Computed values

compound	space group	system	theory	remark	substitutional energy [eV]
B20 RuSi	-	Li-for-Si substitution, 1/16 substitution	PET-OMAD-S+D3(BJ) (machine-learned potential)	-	1.73
TlCoB2O6	R-3	Rh substituting for Co, 1 in 4	HSE06	doubtful: it includes the strain energy of another functional's geometry	0.75